Rb2CuCl2Br2 [P21/c], Ag substituting for Cu, 1 in 4 / PBEsol (remark: doubtful: the run may have ended in a false, metastable or unconverged electronic or spin state) / a-axis lattice constant: 8.926 Å / cell length b: 7.033 Å / unit-cell parameter c: 7.032 Å / ⟨d⟩ from the doped site to its 6 NNs: 2.609 Å / change in average atomic volume: 2.310 %
SnInAg(110) [F-43m, No. 216], slab thickness = 7.0 Å / r2SCAN / density of states N(E) averaged over approximately EF ± 0.2 eV: 0.625 states/eV per atom
Al3Cu2RhZr3 [P-62m, No. 189] / BLYP (remark: doubtful: it includes the strain energy of another functional's geometry) / E_form: -0.6 eV atom⁻¹
Ga2Ag2MgSr, (10-10)-oriented film, about 12 Å thick, with gold in place of the outermost silver / PBEsol (remark: doubtful) / density of states N(E) averaged over approximately EF ± 0.2 eV: 0.509 states/eV per atom